Crystal; Case; Functional; Remark; Result
α-cristobalite SiO2(101) with 4.9 single Si-OH groups per nm²; reaction O-H* + AlMe3 → O-AlMe2* + CH4 (first ligand exchange), in-plane supercell area 1.63 nm²; ωB97M-V//r2SCAN+rVV10; r2SCAN+rVV10 missed its lab check on barriers; "activation barrier (from the adsorbed state) 0.62 eV; transition-state energy (relative to the separated reactants) -0.44 eV; reverse barrier (from the adsorbed products) 2.16 eV"
H-terminated Si(100)-(2×1) (one H per dimer atom); etch step (*Si)2(*SiH)SiH + I(g) → (*Si)2(*SiH)Si• + HI(g) (I• taking H), A_cell = 1.18 nm²; r2SCAN+rVV10; "this method missed its lab check on barriers; a lower path may exist; semilocal DFT tends to lower or remove radicals' barriers; the products lie above the transition state; the saddle covers only part of the step"; "activation barrier (from the adsorbed state) 0.07 eV; overall barrier (largest rise from any state to a later one, desorption included) 0.62 eV"
fluorinated monoclinic HfO2(-111), with 18.3 F per nm²; ligand transfer F* + HCOOH → HCOO* + HF, which hands HCOO to a top Hf atom (originally bonded to 5 F and 3 O), 1.31 nm² cell; ωB97M-V//r2SCAN+rVV10; "r2SCAN+rVV10 missed its lab check on barriers; the saddle may be that of another motion; the starting site has a lower form; the surface is metastable, as it has a lower form"; "activation barrier (from the adsorbed state) 1.28 eV; transition-state energy (relative to the separated reactants) 0.00 eV; reverse barrier (from the adsorbed products) 0.05 eV"
amorphous InGaZnO4 with 6.9 OH per nm²; "reaction O-H* + O-Mg(C5H5)* → (O)2Mg* + CpH (later ligand exchange; following O-H* + MgCp2 → O-Mg(C5H5)* + CpH; the grafted Mg is bonded to one O and one OH of the surface), 1.16 nm² cell"; r2SCAN+rVV10; "this method missed its lab check on barriers; may be largely strain; one patch of a glass that a learned potential made"; "activation barrier 0.65 eV; reverse barrier (from the adsorbed products) 0.32 eV; overall barrier (largest rise from any state to a later one, desorption included) 1.19 eV"
amorphous Si3N4 with 4.3 NH2 and 4.3 NH per nm²; reaction N-H* + Ru(acac)3 → N-Ru(acac)2* + Hacac (Ru(acac)3 = tris(acetylacetonato)ruthenium), 2.33 nm² cell; r2SCAN+rVV10; "this method missed its lab check on barriers; its edge-sharing tetrahedra may be unusually reactive; one patch of a glass that a learned potential made; the slab has a lower form"; "activation barrier (from the adsorbed state) 1.64 eV; transition-state energy (relative to the separated reactants) 0.45 eV"
otherwise H-covered Ge(001)-2×1, strained by −1.5% in its plane; reaction Cl* + H* → HCl(g) (recombinative desorption) with one atom from each of two neighbouring top atoms that aren't dimerised (GeH-Cl and GeH-H), 2.48 nm² cell; RPBE//r2SCAN+rVV10; "r2SCAN+rVV10 missed its lab check on barriers; a lower path may exist"; "activation barrier 1.66 eV; reverse barrier (from the adsorbed products) 1.50 eV"
clean silicon (001) surface with a 2×1 reconstruction; reaction SiH3Cl(g) → SiH2Cl* + H* (dissociative adsorption) at the two atoms of one dimer (bare Ge and bare Ge), in-plane supercell area 2.36 nm²; HSE06-D3(BJ)//r2SCAN+rVV10; r2SCAN+rVV10 missed its lab check on barriers; "activation barrier (from the adsorbed state) 0.55 eV; transition-state energy (relative to the separated reactants) -0.01 eV; reverse barrier 1.82 eV; overall barrier (largest rise from any state to a later one) 0.55 eV"
Ru(0001), with a full layer of H in fcc hollows; "reaction Ru(EtCp)2 → C14H17Ru* + H* (by C-H scission; Ru(EtCp)2 = bis(ethylcyclopentadienyl)ruthenium), 1.01 nm² cell"; r2SCAN+rVV10; this method missed its lab check on barriers; "activation barrier (from the adsorbed state) 1.69 eV; transition-state energy (relative to the separated reactants) 0.74 eV"
Hf2Si2O5N2 (amorphous); reaction Si-O + H2O → Si-OH + H-O of one molecule with one Si-O bond, one representative site, d(Si–O) = 1.59 Å, ∠Si–O–Si = 171°, attacked Si bound to 3 O + 1 N, leaving O to 2 Si; r2SCAN on r2SCAN+rVV10 geometries; "barely checked against measurements; a learned potential made the glass; other bonds change too; probably about 0.2 eV too low, to judge by coupled cluster on molecules; the search is unsure in glasses with a metal; the highest of 2 saddles; includes the molecule's move from another atom, where it may react more easily; the attacked bond doesn't fully break; a higher saddle may lie on the way"; activation barrier (from the molecule's lowest state beside the bond) 2.81 eV
amorphous Al2O3 with 7.2 OH per nm²; reaction HBpin → B(pin)* + H* (HBpin = pinacolborane), 1.11 nm² cell; ωB97M-V//r2SCAN+rVV10; "r2SCAN+rVV10 missed its lab check on barriers; includes a surface proton's move; one patch of a glass that a learned potential made; the slab has a lower form"; activation barrier (from the adsorbed state) 0.84 eV
hydroxylated MgO(111), 13.1 bridging OH/nm²; reaction O-H* + HfCl4 → O-HfCl3* + HCl (first ligand exchange), in-plane supercell area 0.91 nm²; rev-vdW-DF2//r2SCAN+rVV10; r2SCAN+rVV10 missed its lab check on barriers; "activation barrier (from the adsorbed state) 0.43 eV; transition-state energy (relative to the separated reactants) -1.81 eV; reverse barrier (from the adsorbed products) 0.45 eV"
TiN(111), with a full layer of O in the places of the next N, and H on one O in three; "reaction O-H* + MoCl5 → O-MoCl4* + HCl at a full inhibitor layer of trimethoxy(propyl)silane (bound by Si(nPr)(OMe)3 + H* → SiC5H13O2* + CH4O; 1.8 per nm²), 1.62 nm² cell"; r2SCAN+rVV10; "not checked against measurements; from a constrained structure, not a true saddle; the adsorbed precursor is ionized, so this holds only at about one per cell"; activation barrier (from the adsorbed state) 0.92 eV